Calculations on a substitutional Pd impurity at the Ru site in Ru2B3 (ruthenium boride) (P63/mmc) (substituted fraction x = 1/16) with DFT (PBEsol) yield a density of states within about 0.4 eV of the Fermi level of 0.235 states/eV per atom. With HSEsol, we obtain for the (010) face of Cs2AuCdO (cesium gold cadmium oxide) (P21/m) (film thickness 9.7 Å) (remark: doubtful: this k-mesh is coarse for a metal) an electron affinity of 1.8 eV. With MACE-MPA-0 (machine-learned potential), we obtain for a neutral missing O atom (3-fold site) in AgInO5Se (C2/c) (pure-element reservoirs, 32-atom supercell) a defect formation energy of 2.7 eV. With HSE06 hybrid DFT, we obtain for Zr4PdAg (P4/mmm) (remark: doubtful: it includes the strain energy of another functional's geometry) an energy of formation of -0.3 eV per atom. With r2SCAN meta-GGA, we obtain for the (101) surface of MgRu2Al3 (P4/mmm) (11.7 Å film) a density of states within about 0.2 eV of the Fermi level of 0.426 states/eV per atom. With r2SCAN+rVV10, we obtain for the (010) face of Hf2NiSi2 (hafnium nickel silicide) (C2/m) (film thickness 7.7 Å) a density of states within about 0.2 eV of the Fermi level of 0.635 states/eV per atom. Calculations on a substitutional In impurity at the Sn site (4-fold site) in Sr-Ag-Ga-Sn compound Sr2Ag4GaSn3 (C222) (substituted fraction x = 1/9) with HSE06 hybrid DFT yield a density of states within about 0.4 eV of the Fermi level of 0.389 states/eV per atom. Calculations on ordered LaTa0.5Nb0.5O4 (C2) with DFT (PBEsol) yield a computed band gap of 3.7 eV. With r2SCAN+D3(BJ), we obtain for a neutral I interstitial in RuI3 (P63/mcm) (24-atom cell) a largest shift of a host atom of 0.722 Å. With r2SCAN+SOC, we obtain for a neutral Ta vacancy (site 1 of 3) in a sheet of Ta3WSe8 (36-atom cell) a work function of 5.5 eV. With DFT (PBEsol), we obtain for MgNi2As (magnesium nickel arsenide) (Cmcm) an energy of formation of -0.4 eV per atom. Calculations on La2AgCu (Pmn21) with SevenNet-0 (machine-learned potential) (remark: doubtful: it relaxed to a cell whose proportions differ from the given one's by over 8%) yield a shear modulus (Hill average) of 7.21 GPa, a Young's modulus (Hill average) of 20.58 GPa, a Poisson's ratio (Hill average) of 0.426, a longitudinal speed of sound in a polycrystal of 2.862 km/s, a transverse speed of sound in a polycrystal of 1.026 km/s and an elastic Debye temperature of 115.4 K. With r2SCAN meta-GGA, we obtain for a neutral missing Pb atom (next to 6 Se) in ordered PbS0.25Se0.5Te0.25 (R3m) (pure-element reservoirs, 32-atom supercell) a defect formation energy of 2.5 eV. With DFT (PBEsol), we obtain for Sc2Pt7RhIn6 (Pm) (remark: doubtful: the cell and its end members may not have kept one structure) an energy of mixing from ScRh4In3 and ScPt4In3 in the R-3m structure of 4.455 meV/atom. With r2SCAN meta-GGA, we obtain for the Y-Sc-Rh compound Y2ScRh3 (P4/mmm) a lattice constant a of 3.323 Å and a lattice constant c of 10.22 Å. Calculations on the Mo-Al compound Mo5Al3 (C2/c) with DFT (PBEsol) yield a density of states within about 0.4 eV of the Fermi level of 0.601 states/eV per atom. Calculations on TiTe4 (titanium telluride) (P4/mcc) with DFT (PBEsol) yield an elastic constant C33 of 43.01 GPa, an elastic constant C44 of 17.52 GPa, a Poisson's ratio (Hill average) of 0.241, a longitudinal speed of sound in a polycrystal of 3.155 km/s, a transverse speed of sound in a polycrystal of 1.844 km/s and an elastic Debye temperature of 201.2 K. Calculations on the (001) surface of MgTi4N5 (Immm) (7.5 Å film) with HISS yield a computed band gap of 0.0 eV. Calculations on a substitutional Sn impurity at the Mg site (next to 3 Ag, 4 Au, 6 Mg and 1 Rh) in Mg-Rh-Au-Ag compound Mg4RhAu2Ag (R-3m) (substituted fraction x = 1/16) with r2SCAN meta-GGA yield a density of states within about 0.4 eV of the Fermi level of 0.287 states/eV per atom. With GW (G0W0@r2SCAN), we obtain for a free-standing 2D crystal of PbZnTe2 (lead zinc telluride) (P3m1) (1L) a computed smallest direct gap of 2.727 eV. Calculations on the Ta-Pt compound TaPt8 (I4/mmm) with DFT (PBEsol) yield a density of states within about 0.2 eV of the Fermi level of 0.855 states/eV per atom. Calculations on the (110) face of Ti-W-Ru compound Ti3WRu2 (P4/mmm) (film thickness 4.3 Å) with MS0 yield a density of states within about 0.2 eV of the Fermi level of 0.965 states/eV per atom. With optB88-vdW, we obtain for a neutral Y-on-In antisite defect in Sr-Y-In compound SrY3In4 (P4/mmm) (pure-element reservoirs, 32-atom supercell) (remark: doubtful: it includes the strain energy of another functional's geometry) a defect formation energy of 1.2 eV. With BEEF-vdW, we obtain for Sn substituting for As (site 1 of 3) in In6NP2As3 (P1) (1 in 12) (remark: doubtful: it includes the strain energy of another functional's geometry) a substitution energy of 1.6 eV.